Computed values

Calculations on interstitial O in amorphous Ga-Zn oxide (Ga:Zn = 1:1) (at a site where it rests at charge 0 as a peroxide ion, with O bonded to Zn at 1.96 Å, Zn at 1.98 Å, and O bonded to Ga at 1.91 Å, Zn at 2.17 Å) with HSE06 (relaxed in HSE06) (remark: a learned potential made the glass; not checked against measurements, and a related check on crystals missed; one site in one model) yield a (0/-1) charge transition level below the CBM of 1.09 eV, a (-1/-2) charge transition level below the CBM of 1.54 eV, a (0/-2) charge transition level above the VBM of 1.88 eV, a (0/-1) charge transition level above the VBM of 2.10 eV and a (-1/-2) charge transition level above the VBM of 1.66 eV. Calculations on the F$_{O}$-V$_{O}$ associate in cassiterite (tin dioxide) (charge +1, atom: O with 3 Sn at 2.04 to 2.09 Å, 2.8 Å from the defect) with PBEsol ΔSCF on r2SCAN geometries (remark: such values missed their lab check) yield an O 1s core-level binding energy shift from the defect-free crystal of 0.45 eV. With transition-state theory on rev-vdW-DF2//r2SCAN+rVV10, we obtain for MoCl5 adsorbed on a full inhibitor layer of (dimethylamino)trimethylsilane (bound by SiMe3(NMe2) → SiC5H14N* + ½ H2; 1.9 per nm²) on bare Ru(0001) (1.57 nm² cell) (remark: not checked against measurements; the inhibitors move aside, over an unknown barrier; with estimated vibrations) a k$_B$ T² d ln k$_{des}$/dT for molecular desorption at 400 °C of 4.42 eV, a log10 of the molecular desorption rate constant in s⁻¹ at 250 °C of -24.0, a log10 of the molecular desorption rate constant in s⁻¹ at 400 °C of -14.5 and a log10 of the molecular desorption rate constant in s⁻¹ at 550 °C of -8.5. Calculations on glide on (110) with slip vector 1/2[1$\bar{1}$1] in RuGa (Pm$\bar{3}$m) with PBEsol on r2SCAN geometries (remark: not checked against measurements) yield a γ$_{us}$ (normal and lateral relaxation) of 702 mJ/m². Calculations on the fragmentation of gaseous La(OH)$_3$ into La(OH)$_2$ and OH⁻ upon electron capture with r2SCAN-D4//ωB97X-D3(BJ) (remark: not checked against measurements) yield a thermochemical threshold at 0 K of 3.41 eV. Calculations on an O atom (bonded to 2 In and 1 Ga; 3.81 Å from the defect) at an O vacancy (charge +2; the missing O was bonded to 2 In and 1 Ga; nearest metals Ga at 2.4 Å, In at 2.6 Å, Ga at 3.2 Å, In at 3.3 Å and Zn at 3.4 Å) in amorphous 3:1:2 indium-gallium-zinc oxide with HSE06 on r2SCAN geometries (remark: such values missed their lab check; a learned potential made the glass; the sign means little, as η is near 1) yield an electric quadrupole coupling constant C_Q of the O-17 nucleus of 5.83 MHz. With PBE0-D3(BJ), we obtain for the gas-phase reaction AsH2(nPr) → AsH + C3H8 a modulus of the imaginary harmonic frequency of the transition structure of 367 1/cm, an interatomic distance between arsenic and hydrogen in the transition state, for the bond that breaks of 1.645 Å, an interatomic distance between arsenic and carbon in the transition state, for the bond that breaks of 2.346 Å and a R$_{TS}$(C-H) for bond formation of 1.290 Å. Calculations on the gas-phase reaction AlH(N(CH3)2)2 → AlH2(N(CH3)2) + CH3NCH2 with PBE0-D3(BJ) (remark: the same calculation in ωB97M-V missed its lab check) yield an enthalpy change for the reaction at 298 K of 177.8 kJ/mol and a Δ$_r$S(298 K, 1 bar) of 163 J/(mol K). With r2SCAN on r2SCAN+rVV10 geometries, we obtain for a Cl atom (in Cl3Zr; bonded to Zr; one of 3 alike) of the adsorbed product of the step Si-H* + ZrCl4 → Si-ZrCl3* + HCl on hydrogen-passivated Si(100)-2×1 surface with a single H on every dimer atom (adsorption density 0.85 nm⁻²) (remark: the product may have lower forms) an atoms-in-molecules (AIM) charge on Cl in the ground state of -0.60 e, a final-state Bader charge of Cl, including the core-hole charge of 0.08 e, a ΔN$_{Bader}$ of the adsorbate (core-hole state minus ground state, overestimates charge transfer) of 0.32 and an initial-state ΔBE(Cl 2p3/2) range across like atoms (max − min) of 0.07 eV. With DFT (PBEsol), we obtain for vacancy-compensated Y-doped Pca2₁ ZrO$_2$, Y on 12.5% of cation sites and vacancies on 3.12% of O sites (σ = 0, single SQS configuration, Zr$_{28}$Y$_4$O$_{62}$) (remark: not checked against measurements; a more distorted form of the stress-free polar phase is lower) a VRH bulk modulus of 202 GPa and a modulus of rigidity (Hill average) of 87 GPa. With DD-r2SCAN, we obtain for N on O's site in monoclinic HfO2 (P21/c) (on the O site with 3 Hf neighbours at a mean 2.08 Å, net spin 1 μB at charge 0 and 0 μB at charge -1, in a metastable form at charge -1) (remark: one charge is never the lowest (negative U); such values missed their lab check) a vertical emission energy for recombination of a conduction band electron with the defect in charge state 0 of 2.66 eV and a vertical photoionisation energy for electron release from charge state -1 of 5.10 eV. Calculations on the gas-phase dissociative ionization e⁻ + AsH(tBu) → AsH + tBu⁺ + 2 e⁻ with PBE0-D3(BJ)//ωB97X-D3(BJ) (remark: not checked against measurements) yield a thermochemical threshold at 0 K of 8.89 eV.